DFT results

According to r²SCAN molecular dynamics, one impact of a neutral 5 eV F atom on isolated graphene monolayer (incident along the normal, aimed at a point 0.1 Å from the highest C atom, on a line that passes 0.10 Å from C at the top and 1.36 Å from C at the top, slab at 0 K) (remark: one trajectory, not a mean) has a greatest depth of the F (below the host's highest atom, negative above it) of -1.17 Å and a closest approach of the projectile to any C atom of 1.10 Å.
At the HSE06 ΔSCF on r²SCAN+rVV10 geometries level, a C atom (in CH3; bonded to 3 H, and to Si of the surface) of reacted GaMe3 (split into C2H6Ga (on Si) and CH3 (on Si)) on bare Si(111) reconstructed 2×2 with adatoms and rest atoms (areal coverage of 0.65 per square nanometer) (remark: not checked against measurements; the real surface's full reconstruction is left out; other products may be lower) shows a core-level C 1s binding-energy shift (relative to C bonded to 3 H and Ga in gaseous GaMe3) of -0.73 eV.
According to harmonic transition-state theory on RPBE//rev-vdW-DF2, the reaction Zr(CH3CH(CH2)CH3)F3* + H* → ZrF3* + CH3CH(CH3)CH3* on Al-terminated D023-ZrAl3(110) has a log10 of the forward rate constant in s⁻¹ (200 °C, per site at unit coverages) of 2.7, a log10 of the forward rate constant in s⁻¹ (300 °C, per site at unit coverages) of 4.8, a log10 of the forward rate constant in s⁻¹ (400 °C, per site at unit coverages) of 6.2 and a log10 of the backward rate constant in s⁻¹ (300 °C, per site at unit coverages) of 1.8.
At the HSE06 hybrid DFT level, interstitial Au in alpha-Al2O3 [R-3c] (in the lowest form on its migration path) (remark: not checked against measurements) shows a relaxation volume (charge +1, Fermi level at the valence band top) of 24.1 Å³ and a relaxation volume (charge +1, Fermi level at the conduction band bottom) of 32.3 Å³.
According to LAK on r²SCAN geometries, an O atom (bonded to 2 In and 1 Ga; 3.97 Å from the defect) at an O vacancy (charge +2; the missing O was bonded to 4 In; nearest metals In at 2.2 Å, In at 2.5 Å, In at 2.5 Å, In at 2.6 Å and In at 3.1 Å) in amorphous multicomponent oxide with In, Ga and Zn cations in a mole ratio of 4:1:1 (remark: such values missed their lab check; a learned potential made the glass) has a quadrupole coupling C_Q of ¹⁷O of 5.06 MHz.
According to harmonic transition-state theory on optB88-vdW//rev-vdW-DF2, the surface reaction SiHI2_ads → SiHI_ads + I_ads on Ti5Si3(0001), Si/Ti termination (remark: the same calculation in rev-vdW-DF2 missed its lab check on barriers; the program warned about an electronic state; further bonds break past the saddle) has a log10 of the forward rate constant in s⁻¹ (200 °C) of 4.0, a log10 of the forward rate constant in s⁻¹ (300 °C) of 5.5, a log10 of the forward rate constant in s⁻¹ (400 °C) of 6.6 and a log10 of the backward rate constant in s⁻¹ (300 °C, per site at unit coverages) of -5.8.
According to r²SCAN+rVV10, the reaction Se-Se + CH3OH → Se-OCH3 + H-Se of one molecule with one Se-Se bond in GeSe2 (amorphous) (at one typical 2.35 Å bond, attacked Se bonded to 1 Se and 1 Ge, leaving Se bonded to 1 Se and 1 Ge at 97° to the bond) (remark: this method missed its lab check on reaction energies; a learned potential made the glass; includes a lasting rearrangement of the glass) has a free energy of reaction (each gas at 1 bar, 25 °C) of 1.69 eV, a free energy of reaction (each gas at 1 bar, 400 °C) of 2.32 eV and a free energy of reaction (each gas at 1 bar, 900 °C) of 3.10 eV.
At the RPBE//r²SCAN+rVV10 level, the reaction N-H* + Ti(NMe2)4 → N-Ti(NMe2)3* + HNMe2 (first ligand exchange) on GaN(10-10) with every surface Ga capped by one NH2 and every surface N by one H (slab area 0.99 nm² per cell) (remark: r2SCAN+rVV10 missed its lab check on barriers; includes a rearrangement after desorption) shows an overall barrier (largest rise from any state to a later one, desorption included) of 2.44 eV.
According to optB88-vdW//rev-vdW-DF2, the surface step NH3* + F* → NH2* + HF* on the Ni/Si-terminated (010) surface of NiSi, indexed with axes b < a < c (remark: the same calculation in rev-vdW-DF2 missed its lab check) has an activation barrier from the separately adsorbed reactants of 1.63 eV.
According to LAK on r²SCAN geometries, an O atom (bonded to 1 In and 3 Zn; 3.36 Å from the defect) at an O vacancy (charge +2; the missing O was bonded to 1 Ga and 3 Zn; nearest metals Zn at 2.2 Å, Ga at 2.2 Å, Zn at 2.2 Å, Zn at 2.6 Å and Ga at 3.2 Å) in amorphous multicomponent oxide with In, Ga and Zn cations in a mole ratio of 2:1:3 (remark: such values missed their lab check; a learned potential made the glass; includes a lasting rearrangement of the glass) has a quadrupole coupling C_Q of ¹⁷O of -1.73 MHz.
According to optB88-vdW on rev-vdW-DF2 geometries, an ordered monolayer of the phosphonic acid C4H11O3P (R-PO(OH)2 → RPO3H* + H*, R = butyl, H* on a surface anion) on (001) face of bare monoclinic ZrO2 (remark: not checked against measurements; the surface may rebuild to a lower form; a small difference, which magnifies errors; at one density or more, protons moved, so the layer isn't quite the equation's product; at one density or more, includes a rearrangement of the surface) has a reaction energy per added molecule (on going from 2.48 to 3.73 per nm², negative if favourable) of -3.1 eV.
According to one-shot HSE06 on r²SCAN+rVV10 orbitals and geometries, a Pca2_1 Hf0.5Zr0.5O2 (001) slab in vacuum (6 cation layers) (alternating hafnium and zirconium planes, polar c axis, 2 H2O taken up for every 26 Å² of each face, faces designated by the polarization as cut) (remark: not checked against measurements; the film left that phase as it relaxed, and what it became depends on the search) has an excess energy per surface area (mean of both faces, relative to the crystal and free H2O at 0 K) of -0.152 J/m² and an energy relative to the bulk monoclinic (P21/c) phase and free H2O at 0 K of 24.8 meV per cation.
At the harmonic transition-state theory on r²SCAN+rVV10//rev-vdW-DF2 level, CH3OH* → CH2OH* + H* on the Al-terminated Ni2Al3(10-11) surface (remark: the same calculation in rev-vdW-DF2 missed its lab check on barriers) shows a log10 of the forward rate constant in s⁻¹ (200 °C) of -1.4, a log10 of the forward rate constant in s⁻¹ (300 °C) of 0.8, a log10 of the forward rate constant in s⁻¹ (400 °C) of 2.4, a log10 of the backward rate constant in s⁻¹ (300 °C, per site at unit coverages) of -4.5 and a log10 of the reaction probability per collision from the gas (300 °C) of -6.7.
According to r2SCAN meta-GGA, a Si vacancy near the interface of Si2N2O on Si(001) (2.3 Å into the Si from interface 1, at a site bonded to 4 Si) (remark: one site in one model; shallow levels aren't counted; a nearby site is lower; a lower state of another sort isn't counted; includes a wider rearrangement of the stack) has a stable charge with the Fermi level at the VBM of Si of 1 e and a stable charge with the Fermi level at the CBM of Si of 0.00 e.
At the r²SCAN on HSE06 geometries level, a pair made of fluorine on the oxygen site and phosphorus on the silicon site in zircon-type HfSiO4 (charge +1, spin 1/2, about Cs symmetry, nucleus: F with 2 Hf at 2.08 to 2.22 Å and 1 O at 2.38 Å, part of the defect, 2.62 Å from the atom with the most spin) (remark: this charge is never the stable one; in a test radical the isotropic part was over 25% off the all-electron value) shows an isotropic ¹⁹F hyperfine coupling a of 0.58 MHz and an axial ¹⁹F hyperfine coupling b (A∥ = a + 2b) of 2.07 MHz.
At the RPBE level, an O vacancy near the interface between amorphous SiO2 and monolayer MoS2, SiO2 on top (2.5 Å into the amorphous SiO2 from interface 1, total charge 0, reaction: Si-Si + NH3 → Si-NH2 + H-Si) (remark: one path at one site in one model; not checked against measurements) shows an energy of the initial state relative to the neutral site alone and NH3 in the gas of -0.51 eV, an energy of the transition state relative to the neutral site alone and NH3 in the gas of 1.10 eV and an energy of the final state relative to the neutral site alone and NH3 in the gas of -1.38 eV.
At the ωB97X-D3(BJ) level, the TS of the protolysis BBr3(g) + (CH3)3CNH2(g) → BBr2NHC(CH3)3(g) + HBr(g) (on the singlet potential energy surface) shows a magnitude of the imaginary frequency of 256 cm-1 and a total Hirshfeld charge on the first reactant's atoms of -0.34 e.
At the r2SCAN meta-GGA level, a helium interstitial in cobalt silicide (CoSi) [P2_13] (other low-energy He position, 3 Si + 4 Co coordination, distance to nearest ideal Si site 1.66 Å) (remark: rough, from a coarse k-mesh) shows a relaxation volume of 7.8 Å³.
At the LAK on r²SCAN geometries level, an O atom (bonded to 4 In at 2.08 to 2.50 Å) in amorphous ternary oxide containing indium and zinc in a mole ratio of 5 to 1 (defect-free, melt-quenched sample 6) (remark: such values missed their lab check; a learned potential made the glass) shows a quadrupole coupling C_Q of ¹⁷O of 3.18 MHz.
According to optB86b-vdW on r²SCAN geometries, a vanadium interstitial in tungsten nitride (W2N) [I4_1/amd] (remark: not checked against measurements; the host's order may not be its lowest) has a solution energy (against bulk V) of 5.73 eV.
According to optB88-vdW//rev-vdW-DF2, the reaction CH3CH2CH2CH2* → CH3CH2CH2CH* + H* on Ir(100) (remark: the same calculation in rev-vdW-DF2 missed its lab check) has an activation barrier from the adsorbed reactant of 0.25 eV.
According to HSE06 on r²SCAN geometries, an O atom (bonded to 3 In and 1 Ga; 3.48 Å from the defect) at an O vacancy (charge 0; the missing O was bonded to 3 In; nearest metals In at 1.6 Å, In at 1.8 Å, In at 2.3 Å, Ga at 3.6 Å and In at 3.8 Å) in amorphous ternary oxide containing indium and gallium in a mole ratio of 3 to 1 (remark: such values missed their lab check; a learned potential made the glass) has a quadrupole coupling C_Q of ¹⁷O of 2.86 MHz.
At the r2SCAN meta-GGA level, F in an interstitial site at the commensurate IrAl(110)/TaN(0001) interface, TaN in the WC-type structure with Ta termination (area per solute 1.14 nm², supercell with 9:16 surface cells, rotation angle 5.9°, in-plane strains in TaN of -0.4% and -4.2%) (remark: not checked against measurements; an idealized interface, with no sites tried inside the TaN; the host has moments that may be an artifact; the conductor would break within itself first) shows a free-surface segregation energy from an interstitial site in bulk IrAl (negative if bound) (solute on the IrAl fracture surface) of -5.31 eV.
According to HISS, V_O + F near the interface of a-La2O3 on a-SiO2 (0.3 Å into the a-SiO2 from interface 1) (remark: one site in one model; includes a wider rearrangement of the stack; its depth differs with its charge; not checked against measurements) has a binding energy (positive if bound) relative to a free F atom (Fermi level at the CBM of amorphous La2O3) of 6.67 eV.
At the r²SCAN ΔSCF on r²SCAN+rVV10 geometries level, a C atom (in a molecule with no bond to the surface; bonded to 2 H, N and C) of intact adsorbed HNEtMe on amorphous SiO2 with 4.1 OH groups/nm² (areal coverage of 0.69 per square nanometer) (remark: its lab check passed, but had no case like this; one small patch, and a learned potential made the glass; the surface is metastable, as it has a lower form; at best metastable, as a reacted form is lower) shows a core-level C 1s binding energy (from the vacuum level of the adsorbate-free surface, calibrated to one measured line) of 291.45 eV.
According to rev-vdW-DF2//r²SCAN+rVV10, the etch step *AlF + HCl(g) → *AlF-Cl + H (on 1 N), where Cl is shared with Al (HCl splitting its H-Cl bond) on AlN(0001) partially F-terminated (0.75 F per top Al) (at a site with one Al that starts bonded to F at 1.67, N at 1.91, N at 1.93 and N at 1.93 Å, 1.00 nm² cell) (remark: not checked against measurements; a higher saddle may lie on the way; a lower path may exist; the molecule first splits at other atoms; the polar slab has an unscreened field; the saddle covers only a later part of the step) has an activation barrier (from the adsorbed state) of 1.33 eV and a transition-state energy (relative to the separated reactants) of 0.37 eV.
According to TASK on r²SCAN+rVV10 geometries, a polar o-phase (Pca21) ZrO2 (001) layer between two grounded Si-terminated CoSi2 (001) contacts (8 cation planes in the film, lattice mismatch taken up by straining the CaF2-type CoSi2, sharp-interface monodomain model, polarization relative to the cubic fluorite parent) (remark: the same calculation in r2SCAN+rVV10 missed its lab check; includes any change in the interface's bonding) has a change in the electron barrier on polarization switching (pointing away from the electrode minus toward it) of -0.10 eV.
According to LC-ωPBE-D3(BJ)/SMD//B3LYP-D4, peroxyacetic acid/HF oxidation of the Si-Si bond in the silicon cluster model SiH(SiH3)(OH)-SiH3, in water (nonconcerted oxidation, 3 additional explicit H₂O, 1 M preformed etchant complex) (remark: this method missed its lab check) has a Gibbs energy barrier at 25 °C (largest rise from the reactants or any minimum reached first) of 93.3 kJ/mol and a log10 of the Eyring rate per bond in s⁻¹ (25 °C, 1 mol/L of preassociated etchant) of -3.6.
According to transition-state theory on RPBE, a single Ru adatom on a pseudomorphic Ag bilayer on Ru(0001) (remark: not checked against measurements; the adatom is metastable, as it's lower once it enters or rearranges the surface; the added element's arrangement is assumed; the prefactor is assumed, and may be tenfold off; only a scale, as the barrier is under 3 kT) has a rate per path of exchange with a surface atom (25 °C) of 6.2e+12 s⁻¹, a rate per path of exchange with a surface atom (100 °C) of 7.8e+12 s⁻¹, a rate per path of exchange with a surface atom (250 °C) of 1.1e+13 s⁻¹ and a rate per path of exchange with a surface atom (400 °C) of 1.4e+13 s⁻¹.
According to PW6B95-D3(BJ)//ωB97X-D3(BJ), the formation of Mo(SiBrCl2)Br3 from MoBr4 and SiCl2 via gas-phase insertion (remark: the same calculation in ωB97M-V missed its lab check on transition metals' reaction enthalpies) has a reaction enthalpy at 298 K of -145.3 kJ/mol.
According to HSE06 on r²SCAN geometries, an extra Sn atom in amorphous Ta2O5 (Fermi level at mid-gap) (remark: not checked against measurements; a learned potential made the glass) has a most stable charge state of 2 e.
According to PBEsol ΔSCF on r²SCAN geometries, a pair made of antisite boron on the nitrogen sublattice and beryllium on the boron site in hexagonal BN (at the measured lattice, charge +3, atom: N with 4 B at 1.54 to 1.58 Å, 1.5 Å from the defect) (remark: such values missed their lab check) has a core-level N 1s binding-energy shift (relative to the perfect crystal) of 4.30 eV.